Calculated properties

Sr2SeSO6 (Pm) was studied in DFT-PBEsol, where its atomic volume equals 14.5 Å³/atom.

Within PET-OMat-S (machine-learned potential), NbLi4O4 (I4/m) (+1% biaxial strain parallel to (001)) is found to have an atomic volume of 11.1 Å³/atom.

Within DFT-PBEsol, ordered LaAg2Al0.5Ga0.5 (R-3m) is found to have a near-Fermi-level density of states (DOS, window half-width ≈ 0.2 eV) of 0.401 states/eV per atom.

CuInCr4S8 (F-43m) was studied in DFT-PBEsol (remark: doubtful: it includes the strain energy of another functional's geometry), where its formation energy from the elements equals -0.66 eV atom⁻¹.